Sc2NiPd (P4/mmm, No. 123) by DFT (r2SCAN) → minimum Sc–Ni interatomic distance 2.74 Å, minimum Sc–Pd interatomic distance 2.84 Å
Mg3In2Sn3 (C2) by DFT (r2SCAN) → minimum Mg–Sn interatomic distance 2.99 Å, minimum Mg–In interatomic distance 3.10 Å